Computed values

According to rev-vdW-DF2, N-precovered Rh(111) (3.8 N per nm²) with adsorbed Rh(CH2CHCH2)3 (surface cell area 1.57 nm²) has a shortest C–Rh bond length between adsorbate and surface of 2.15 angstrom, a longest Rh-C bond length in the adsorbate of 2.45 angstrom and a r_max(C–C), adsorbate-internal bonds of 1.46 angstrom.